{"formula": "TiAg", "sg": "Pmma, No. 51", "xc": "PBEsol", "lowest zone-center optical phonon frequency (negative if imaginary) [cm^-1]": 92.84}
{"formula": "Tl2SBr2Cl4", "sg": "I4/mmm, No. 139", "xc": "LDA", "E_f [eV/atom]": -0.74}
{"formula": "InGa3P2Sb2", "sg": "Pm, No. 6", "xc": "PBEsol+D3(BJ)", "density of states N(E) averaged over approximately E_F ± 0.2 eV [states/eV per atom]": 0.042}
{"formula": "Cu2HgPbS4", "sg": "I-42m", "xc": "mBEEF", "average volume per atom [A^3/atom]": 22.4}
{"formula": "B2NP", "sg": "R3m", "case": "+4.5% biaxial strain in the (10-10) plane, other dimensions held", "xc": "HSE06", "calculated minimum vertical band gap [eV]": 1.596, "E_strain [meV atom⁻¹]": 61.90, "average in-plane stress (σ_xx + σ_yy)/2 (tensile > 0) [GPa]": 23.11}
{"formula": "NbAlN2", "sg": "I41/amd", "xc": "PBEsol", "B_0 [GPa]": 293}
{"formula": "Cd2Zn4S3Se3", "sg": "P3m1, No. 156", "case": "-0.5% biaxial strain in the (10-10) plane", "xc": "PET-OMAD-S (machine-learned potential)", "average volume per atom [A^3/atom]": 22.4}
{"formula": "Al5P3Sb2", "sg": "Imm2, No. 44", "xc": "PET-OMAD-S (machine-learned potential)", "remark": "without LO-TO splitting", "highest optical phonon frequency at Γ [cm^-1]": 424}
{"formula": "LuSc3C2F4", "sg": "Cm, No. 8", "xc": "r2SCAN+D3(BJ)", "average volume per atom [A^3/atom]": 13.4}
{"formula": "Ni3C", "sg": "R-3c", "case": "+2% biaxial strain in the (10-10) plane", "xc": "SG4", "average volume per atom [A^3/atom]": 9.7}
{"formula": "V5Mo", "sg": "C2/m, No. 12", "xc": "HSE06", "remark": "doubtful: it relaxed to a cell whose proportions differ from the given one's by over 8%; without LO-TO splitting", "highest optical phonon frequency at Γ [cm^-1]": 295}
{"formula": "TaMoRuPt", "sg": "Ama2, No. 40", "xc": "PBEsol", "calculated band-gap energy [eV]": 0.00}
{"formula": "BaAg2Se2", "sg": "I4/mmm, No. 139", "xc": "WC", "calculated band-gap energy [eV]": 0.57}
{"formula": "BeCdHgTe3", "sg": "Cm, No. 8", "xc": "PBEsol", "E_f [eV/atom]": -0.26}
{"formula": "Ca4BiS2I", "sg": "I4/mmm", "xc": "HISS+SOC", "average volume per atom [A^3/atom]": 28.8}
{"formula": "Sr4As2HBr", "sg": "R-3m, No. 166", "xc": "PET-OMAD-S+D3(BJ) (machine-learned potential)", "isotropic shear modulus μ (Hill approximation) [GPa]": 20.24, "polycrystalline Young's modulus (Hill) [GPa]": 49.84, "elastic tensor component C11 [GPa]": 63.04, "elastic tensor component C12 [GPa]": 22.61, "elastic tensor component C13 [GPa]": 21.52, "elastic tensor component C33 [GPa]": 34.17}